Zn₂SeTe (P3m1, trigonal), (112̄0) facet, 10.3 Å thick film
functional: PET-OMAD-S (machine-learned potential)
γ_surf: 0.26 J/m^2

CuAu-type LiBi, (110) facet, 7.1 Å thick film
functional: DFT (r2SCAN)
γ_surf: 0.43 J/m^2

Ir₂Ni (P3̄m1, trigonal), (0001) facet, 6.4 Å thick film
functional: PET-OMat-S (machine-learned potential)
γ_surf: 1.99 J/m^2

HgZnS2 (P3m1), (11-20) surface, 7.9 Å film
functional: SevenNet-0 (machine-learned potential)
γ_surf: 0.18 J/m^2

hexagonal InN, (112̄0) facet, 7.1 Å thick film
functional: PET-MAD-S 1.6 (machine-learned potential)
γ_surf: 1.46 J/m^2

BaHCl (P4/nmm, tetragonal), (100) facet, 4.4 Å thick film
functional: PET-OMAD-S (machine-learned potential)
γ_surf: 0.40 J/m^2

Ga2PAs (P3m1), (11-20) surface, 3.9 Å film
functional: PET-MAD-S 1.6 (machine-learned potential)
γ_surf: 0.57 J/m^2

Ni₂GeSi (P2₁, monoclinic), (100) facet, 9.2 Å thick film
functional: DFT (PBE)
remark: doubtful: it includes the strain energy of another functional's geometry
γ_surf: 0.56 J/m^2

Li4CaN2 (I41/amd), (110) surface, 6.6 Å film
functional: DFT (PBEsol)
γ_surf: 1.65 J/m^2

Sc₂O₃ (P3̄m1, trigonal), (0001) facet, 22.2 Å thick film
functional: PET-OMat-S+D3(BJ) (machine-learned potential)
γ_surf: 0.83 J/m^2

Cu3Au-type MnPt₃, (111) facet, 8.9 Å thick film
functional: DFT (PBE)
remark: doubtful: it includes the strain energy of another functional's geometry
γ_surf: 1.54 J/m^2

MnCo₃ (Pm3̄m, cubic), (111) facet, 7.9 Å thick film
functional: DFT (PBEsol)
remark: doubtful
γ_surf: 2.86 J/m^2

NiSb2 (Pnnm), (001) surface, 7.8 Å film
functional: PET-MAD-S 1.6 (machine-learned potential)
γ_surf: 1.01 J/m^2

Heusler TiFe₂Sn (Fm3̄m, cubic), (110) facet, 8.4 Å thick film
functional: MACE-MPA-0 (machine-learned potential)
γ_surf: 1.85 J/m^2

alpha-quartz SiO₂, (0001) facet, 16.3 Å thick film
functional: MACE-MPA-0+D3(BJ) (machine-learned potential)
γ_surf: 2.37 J/m^2
expt.: SiO2 (quartz, P3121): mean surface energy = 0.78 J/m² (powder)

LaCu₂ (P6/mmm, hexagonal), (112̄0) facet, 4.3 Å thick film
functional: DFT (PBEsol)
γ_surf: 1.33 J/m^2